RbNaAu6S4 (Cm) by PBE → average Na-site bond length (12 nearest neighbors) 3.508 Å